| compound | symmetry | case | method | remark | result |
|---|---|---|---|---|---|
| orthorhombic AuS<sub>2</sub>I | C222<sub>1</sub> | - | SCAN+rVV10 | - | mean electron mass 0.32 m_e |
| trigonal MoNb<sub>3</sub>V<sub>2</sub>C<sub>4</sub> | P3m1 | - | PET-OMat-S (machine-learned potential) | - | volume 12.5 Å³/atom |
| cubic AlFeRu<sub>2</sub> | Fm-3m | biaxially strained by -1.6% in the (110) plane | PBEsol+DMFT | not the ground state | largest lasting moment of a d shell in the paramagnet 2.470 μB; largest instantaneous moment of a d shell 2.739 μB |
| CdZn2STe2 | C222 | - | r2SCAN+SOC | - | calculated smallest direct gap 0.407 eV |